- a-Al₃Ir, liquid-quenched: DFT-PBEsol (remark: a learned potential made the glass) closest Ir···Ir contact 2.80 Å, minimum Ir–Al interatomic distance 2.36 Å, closest Al···Al contact 2.48 Å